Computed values

Within r²SCAN+rVV10, a (111) superlattice of perovskite SrTiO3 and BaTiO3 (3 and 1 cation planes in turn, stress-free, space group Cm, pseudocubic axes a ≤ b ≤ c) (remark: this method missed its lab check; the cell is polar, so this may be a frozen ferroelectric's response; omits the quantum motion that keeps real SrTiO3 non-polar) is found to have a soft-mode frequency (E ∥ a) of 88 cm-1, a soft-mode frequency along the b axis of 88 cm-1, a c-axis soft-mode frequency of 100 cm-1, a fraction of the a-axis ionic permittivity due to the soft mode of 0.71, a soft-mode share of the b-axis lattice permittivity of 0.26 and a Δε_soft/ε_ion along c of 0.50.
Within scalar-relativistic PBE0, an isolated neutral Nb–Ru atom pair (lowest electronic state found, head-on collision, by centre-of-mass energy) (remark: not checked against measurements) is found to have a closest-approach distance at 1 eV of 1.609 Å, a closest-approach distance at 3 eV of 1.564 Å, a closest-approach distance at 10 eV of 1.466 Å, a closest-approach distance at 30 eV of 1.317 Å, a closest-approach distance at 100 eV of 1.106 Å and a closest-approach distance at 300 eV of 0.902 Å.
the loss of one O atom from adsorbed CH3C(CH)NC(CH3)(O)NC(CH2)CH2 to the Cu(111) surface, leaving CH3C(CH)NC(CH3)NC(CH2)CH2* and O* was studied in harmonic transition-state theory on rev-vdW-DF2 (remark: this method missed its lab check on barriers), where its log10(k1/s⁻¹), forward step, T = 200 °C equals 9.7, its log10(k1/s⁻¹), forward step, T = 300 °C equals 10.3, its log10(k1/s⁻¹), forward step, T = 400 °C equals 10.7 and its log₁₀(k_−1/s⁻¹), reverse step, per site with θ = 1 for each reacting adsorbate, T = 300 °C equals 4.1.
polar orthorhombic (Pca21) HfO2 with Mg on 3.12% of the cation sites and compensating vacancies on 1.56% of the O sites (clamped to the polar phase's (111) plane at +1% biaxial strain, in its own lowest orientation, one quasi-random Hf31MgO63 cell) was studied in r²SCAN+rVV10, where its effective coordination of Mg atoms equals 5.5, its average length of bonds to Mg equals 2.115 Å, its effective coordination of Hf atoms equals 6.7, its average length of bonds to Hf equals 2.134 Å, its effective coordination of O atoms equals 3.4 and its average length of bonds to O equals 2.133 Å.
An H atom (neighbours In at 1.90 Å (which has 4 O), In at 2.05 Å (5 O); nearest O at 2.66 and 2.71 Å) at an O vacancy holding one H (charge -1; as H on metal; the missing O was bonded to 4 In; nearest metals In at 2.1 Å, In at 2.3 Å, In at 2.3 Å, In at 2.6 Å and Ga at 3.1 Å) in amorphous InGaO_x (In/Ga = 1/1) was studied in r2SCAN (remark: such values missed their lab check, which had only other elements; a learned potential made the glass; it may ionize in a larger cell; metals trap two of the electrons, and in HSE06 such forms are almost never as stable as charge +1), where its C_Q(²H) equals 0.048 MHz and its EFG asymmetry parameter η equals 0.33.
Within r²SCAN-D4//ωB97X-D3(BJ), the gas-phase ion-pair formation e⁻ + Mo(tBu)F5 → Mo(tBu)F4⁺ (as loosely held pieces) + F⁻ + e⁻ (remark: not checked against measurements) is found to have a thermodynamic threshold energy at 0 K of 8.58 eV.
gaseous HCOF⁺ (doublet, cation of: formyl fluoride) was studied in ωB97X-D3(BJ), where its Hirshfeld charge of the carbon atom equals 0.44 e, its Hirshfeld charge of the oxygen atom equals 0.22 e, its Hirshfeld charge of the hydrogen atom equals 0.20 e, its Hirshfeld charge of the fluorine atom equals 0.13 e, its Hirshfeld spin on C equals 0.05 and its Hirshfeld spin on O equals 0.87.
The etch step (*O)3Zr(OH) + HCl(g) → (*O)3ZrCl + H2O(g) (HCl replacing OH; Zr in place of the reacting Si atom) on (101)-oriented α-cristobalite SiO2 with 4.9 single surface silanol groups per square nanometer (1.63 nm² cell) was studied in rev-vdW-DF2//r²SCAN+rVV10 (remark: r2SCAN+rVV10 missed its lab check on barriers; a higher saddle may lie on the way; the saddle covers only a later part of the step; the saddle covers only part of the step; the saddle may be that of another motion), where its reverse activation barrier with respect to the adsorbed final state equals 0.11 eV.
an intermediate of the gas-phase addition Ta((CH3)3CN)(N(CH3)2)3 + BH3 → TaH(BH2NC(CH3)3)(N(CH3)2)3 (singlet, with both the old and the new bonds) was studied in PW6B95-D3(BJ)//ωB97X-D3(BJ) (remark: not checked against measurements), where its 298 K enthalpy referenced to the isolated reactants equals -175.4 kJ/mol.
the reaction AlCl2* → AlCl* + Cl* on Al-terminated RuAl(100) was studied in optB88-vdW//rev-vdW-DF2 (remark: the same calculation in rev-vdW-DF2 missed its lab check), where its activation energy from the adsorbed reactant equals 0.32 eV.
NMe3 adsorbed on amorphous HfO2 with 6.7 OH per nm² (coverage 0.84 per nm², intact) was studied in rev-vdW-DF2//r²SCAN+rVV10 (remark: not checked against measurements; one small patch, and a learned potential made the glass), where its adsorption energy (negative if bound) equals -1.00 eV.
Se substituting for Si in B20 RuSi was studied in r2SCAN, where its Q_Bader(Se), q = +2 equals -0.23 e.